We ran DFT-HSE06 on Zn on Si's site in diamond cubic Si (space group Fd-3m) (charge -1, spin 1/2, about Cs symmetry, nucleus: Zn with 4 Si at 2.35 to 2.50 Å, part of the defect, 2.5 Å from the atom with the most spin) and found that its zinc-67 nuclear quadrupole coupling constant (NQCC) is 35.1 MHz, its electric field gradient asymmetry parameter is 0.04, its Voronoi spin population of the atom is 0.129 electrons, its s-orbital spin population in the atom's PAW sphere is -0.002 electrons, its p-orbital spin population in the atom's PAW sphere is 0.058 electrons and its atomic d spin population ρd (PAW sphere) is 0.010 electrons.
We ran PBEsol on HSE06 geometries on substitutional silver on the zinc site in zinc(II) oxide (charge +1, spin 1, about Cs symmetry, nucleus: Zn with 4 O at 1.95 to 2.01 Å, 3.41 Å from the atom with the most spin, mean of 2 alike) and found that its zinc-67 nuclear quadrupole coupling constant (NQCC) is 7.86 MHz and its Voronoi spin population of the atom is 0.011 electrons.